{"compound": "Ag4SbTe4", "space_group": "C2/m", "method": "r²SCAN+rVV10", "average Bader volume per Ag atom [Å3]": 22.3, "average Bader volume per Sb atom [Å3]": 25.1, "average Bader volume per Te atom [Å3]": 32.7}
{"compound": "Sc2AgSn", "space_group": "Fm-3m", "method": "DFT (r2SCAN)", "average Bader volume per Sc atom [Å3]": 12.8, "average Bader volume per Ag atom [Å3]": 25.8, "average Bader volume per Sn atom [Å3]": 33.1}
{"compound": "ScIrZnGa", "space_group": "F-43m", "method": "DFT (r2SCAN)", "average Bader volume per Sc atom [Å3]": 10.1, "average Bader volume per Ir atom [Å3]": 23.0, "average Bader volume per Zn atom [Å3]": 12.9, "average Bader volume per Ga atom [Å3]": 14.3}
{"compound": "W2MoAl4Ge2", "space_group": "C2", "method": "DFT (r2SCAN)", "average Bader volume per W atom [Å3]": 22.8, "average Bader volume per Mo atom [Å3]": 22.6, "average Bader volume per Al atom [Å3]": 8.0, "average Bader volume per Ge atom [Å3]": 17.6}
{"compound": "C8H6ClNO3", "space_group": "P4_3", "method": "r²SCAN+rVV10", "average Bader volume per C atom [Å3]": 8.1, "average Bader volume per H atom [Å3]": 5.3, "average Bader volume per O atom [Å3]": 16.2, "average Bader volume per N atom [Å3]": 21.9, "average Bader volume per Cl atom [Å3]": 31.3}
{"compound": "Ti2S", "space_group": "Pnma", "method": "DFT (r2SCAN)", "average Bader volume per Ti atom [Å3]": 12.1, "average Bader volume per S atom [Å3]": 18.7}
{"compound": "AgTi3S6", "space_group": "P-31c", "method": "DFT (r2SCAN)", "average Bader volume per Ag atom [Å3]": 18.1, "average Bader volume per Ti atom [Å3]": 8.9, "average Bader volume per S atom [Å3]": 25.2}
{"compound": "C24H22N2O22V2", "space_group": "P-1", "method": "r²SCAN+rVV10", "average Bader volume per N atom [Å3]": 11.4, "average Bader volume per H atom [Å3]": 3.5, "average Bader volume per V atom [Å3]": 7.9, "average Bader volume per C atom [Å3]": 8.3, "average Bader volume per O atom [Å3]": 16.3}
{"compound": "RbMgCoCl5", "space_group": "C2/c", "method": "r²SCAN+U+rVV10", "average Bader volume per Rb atom [Å3]": 27.0, "average Bader volume per Mg atom [Å3]": 5.6, "average Bader volume per Co atom [Å3]": 13.0, "average Bader volume per Cl atom [Å3]": 32.4}
{"compound": "SrInF5", "space_group": "C2/c", "method": "DFT (r2SCAN)", "average Bader volume per Sr atom [Å3]": 15.8, "average Bader volume per In atom [Å3]": 10.4, "average Bader volume per F atom [Å3]": 12.6}
{"compound": "Tl3AmSe3", "space_group": "P21/m", "method": "r²SCAN+rVV10", "average Bader volume per Tl atom [Å3]": 35.6, "average Bader volume per Am atom [Å3]": 21.1, "average Bader volume per Se atom [Å3]": 31.6}
{"compound": "Sc2Zr3Ni4", "space_group": "P2_1/c", "method": "DFT (r2SCAN)", "average Bader volume per Sc atom [Å3]": 11.9, "average Bader volume per Zr atom [Å3]": 15.8, "average Bader volume per Ni atom [Å3]": 21.6}
{"compound": "MgPdGa6", "space_group": "C2/m", "method": "DFT (r2SCAN)", "average Bader volume per Mg atom [Å3]": 6.7, "average Bader volume per Pd atom [Å3]": 22.6, "average Bader volume per Ga atom [Å3]": 18.9}
{"compound": "CoNi2Pt", "space_group": "Cm", "method": "DFT (r2SCAN)", "average Bader volume per Co atom [Å3]": 10.5, "average Bader volume per Ni atom [Å3]": 10.6, "average Bader volume per Pt atom [Å3]": 16.3}
{"compound": "KRaP", "space_group": "Pnma", "method": "r²SCAN+rVV10", "average Bader volume per K atom [Å3]": 24.8, "average Bader volume per Ra atom [Å3]": 39.6, "average Bader volume per P atom [Å3]": 53.2}
{"compound": "Fe6NiRh", "space_group": "Cmmm", "method": "DFT (r2SCAN)", "average Bader volume per Fe atom [Å3]": 11.4, "average Bader volume per Ni atom [Å3]": 12.5, "average Bader volume per Rh atom [Å3]": 16.4}
{"compound": "ZrRuP", "space_group": "Pnma", "method": "DFT (r2SCAN)", "average Bader volume per Zr atom [Å3]": 13.0, "average Bader volume per Ru atom [Å3]": 16.7, "average Bader volume per P atom [Å3]": 16.1}
{"compound": "MoNi4Rh", "space_group": "C2/m", "method": "DFT (r2SCAN)", "average Bader volume per Mo atom [Å3]": 12.9, "average Bader volume per Ni atom [Å3]": 10.9, "average Bader volume per Rh atom [Å3]": 14.5}
{"compound": "Tl2HgPdCl6", "space_group": "C2/m", "method": "r²SCAN+rVV10", "average Bader volume per Tl atom [Å3]": 31.3, "average Bader volume per Hg atom [Å3]": 22.9, "average Bader volume per Pd atom [Å3]": 16.9, "average Bader volume per Cl atom [Å3]": 28.2}
{"compound": "Cs2Gd7SiCl18", "space_group": "R-3", "method": "r²SCAN+rVV10", "average Bader volume per Cs atom [Å3]": 38.0, "average Bader volume per Gd atom [Å3]": 17.1, "average Bader volume per Si atom [Å3]": 30.5, "average Bader volume per Cl atom [Å3]": 32.4}
{"compound": "Sr3Cu3Zn2", "space_group": "Cmcm", "method": "DFT (r2SCAN)", "average Bader volume per Sr atom [Å3]": 21.5, "average Bader volume per Cu atom [Å3]": 27.7, "average Bader volume per Zn atom [Å3]": 25.5}
{"compound": "molybdenum disulfide", "space_group": "P6_3/mmc", "method": "r²SCAN+rVV10", "average Bader volume per Mo atom [Å3]": 12.4, "average Bader volume per S atom [Å3]": 23.4}
{"compound": "RbGd(SO4)2·H2O", "space_group": "P2_1/c", "method": "DFT (r2SCAN)", "average Bader volume per Rb atom [Å3]": 25.9, "average Bader volume per Gd atom [Å3]": 14.1, "average Bader volume per H atom [Å3]": 2.1, "average Bader volume per S atom [Å3]": 3.4, "average Bader volume per O atom [Å3]": 15.7}
{"compound": "TbPt2Si2", "space_group": "I4/mmm", "method": "DFT (r2SCAN)", "average Bader volume per Tb atom [Å3]": 16.2, "average Bader volume per Pt atom [Å3]": 21.4, "average Bader volume per Si atom [Å3]": 13.3}
{"compound": "Ho2NBr3", "space_group": "C2/m", "method": "r²SCAN+rVV10", "average Bader volume per Ho atom [Å3]": 15.1, "average Bader volume per N atom [Å3]": 16.9, "average Bader volume per Br atom [Å3]": 33.9}
{"compound": "Y2RhIrB2N2", "space_group": "P-4m2", "method": "DFT (r2SCAN)", "average Bader volume per Y atom [Å3]": 13.5, "average Bader volume per Rh atom [Å3]": 15.5, "average Bader volume per Ir atom [Å3]": 18.0, "average Bader volume per B atom [Å3]": 5.2, "average Bader volume per N atom [Å3]": 15.7}
{"compound": "La2Cu2GeSi", "space_group": "P-6m2", "method": "DFT (r2SCAN)", "average Bader volume per La atom [Å3]": 22.4, "average Bader volume per Cu atom [Å3]": 17.8, "average Bader volume per Ge atom [Å3]": 25.4, "average Bader volume per Si atom [Å3]": 25.0}
{"compound": "Sc2Ti2CSb2", "space_group": "I4/mmm", "method": "DFT (r2SCAN)", "average Bader volume per Sc atom [Å3]": 12.0, "average Bader volume per Ti atom [Å3]": 10.8, "average Bader volume per C atom [Å3]": 14.2, "average Bader volume per Sb atom [Å3]": 35.7}
{"compound": "Ru2CrGe", "space_group": "Fm-3m", "method": "DFT (r2SCAN)", "average Bader volume per Ru atom [Å3]": 15.7, "average Bader volume per Cr atom [Å3]": 9.3, "average Bader volume per Ge atom [Å3]": 12.3}
{"compound": "Sr2LaCu3O6", "space_group": "P4/mmm", "method": "r²SCAN+U", "average Bader volume per Sr atom [Å3]": 17.9, "average Bader volume per La atom [Å3]": 16.9, "average Bader volume per Cu atom [Å3]": 14.3, "average Bader volume per O atom [Å3]": 13.0}
{"compound": "calcium magnesium silicide", "space_group": "P-62m", "method": "DFT (r2SCAN)", "average Bader volume per Ca atom [Å3]": 14.7, "average Bader volume per Mg atom [Å3]": 8.0, "average Bader volume per Si atom [Å3]": 45.3}
{"compound": "Mn2Cm2O7", "space_group": "Fd-3m", "method": "r²SCAN+U", "average Bader volume per Mn atom [Å3]": 7.1, "Bader basin volume averaged over Cm sites [Å3]": 15.9, "average Bader volume per O atom [Å3]": 12.0}